Computed values

| Compound | Symmetry | System | Theory | Remark | Result |
|---|---|---|---|---|---|
| (11-20)-oriented CuPt-ordered AlGaAs2 surface | - | 6.1 Å film | PBE+D3(BJ) | - | EA 4.84 eV |
| fluorite-type LuH2 | Fm-3m | neutral hydrogen self-interstitial, 24-atom cell, H-rich | PBE+D3(BJ) | doubtful: it includes the strain energy of another functional's geometry | E_form -0.29 eV |
| (11-20)-oriented Mg2PBr surface | R3m | 8.5 Å film | PBE0@PBE | - | theoretical electronic band gap 2.63 eV |
| Al2CuS4 | - | neutral aluminum monovacancy (4-fold site) in a sheet, 28-atom cell | PBE+D3 | doubtful | work function 6.30 eV |
| SnNbS3Se | P3m1 | - | DFT (LDA) | doubtful: it includes the strain energy of another functional's geometry | ΔH_f -0.72 eV/atom |
| (11-20)-oriented AlGaAsSb surface | P3m1 | 4.1 Å film | DFT-PBE | - | EA 3.73 eV |
| (11-20)-oriented AlGaO3 surface | R-3 | 9.8 Å film | DFT-PBEsol | - | VBM depth below vacuum 7.09 eV |
| (110)-oriented zinc blende BiIn surface | - | 7.3 Å film | WC | - | γ_surf 0.37 J m-2 |